When trigonal VBr2 in P-3m1, No. 164 (fixed VI2 cell) is calculated with PET-OMat-S+D3(BJ) (machine-learned potential), the incompressibility is 6 GPa.

We ran MACE-MPA-0 (machine-learned potential) on BaPbZr2O6 in P4/mmm and found that its heat of formation is -2.96 eV/atom.

We ran PET-OMAD-S (machine-learned potential) on orthorhombic GaAlAsBi in I212121, No. 24 (remark: without LO-TO splitting) and found that its highest-frequency Γ mode without LO–TO splitting is 333 cm⁻¹.

When CuNiAsO4 in P21/c is calculated with PBE+U, the length of lattice vector a is 5.065 Å, the unit cell dimension b is 10.38 Å, the unit cell dimension c is 8.511 Å and the lattice parameter β (conventional cell) is 121.9 deg.

When rhombohedral ordered Sn0.1Ge0.7Si0.2 in R3m, No. 160 (-1% isotropic strain within the (0001) plane) is calculated with PET-MAD-S 1.6 (machine-learned potential), the energy difference ΔE with respect to the unstrained lattice is 2.135 meV per atom and the ⟨σ_∥⟩ (tension positive) is -1.474 GPa.

When CdZn3S4 in Pm is calculated with PBEsol, the lowest ω_opt(Γ) (< 0 if imaginary) is 47.61 cm⁻¹, the average high-frequency dielectric constant is 6.089 and the n_∞ (orientational average) is 2.468.

We ran HSEsol on tetragonal YAlN2 in P4/mmm, No. 123 and found that its theoretical energy band gap is 1.56 eV.

We ran PBEsol on rhombohedral ordered LiTa0.5Nb0.5O3 in R-3, No. 148 and found that its cell volume per atom is 10.6 Å³/atom.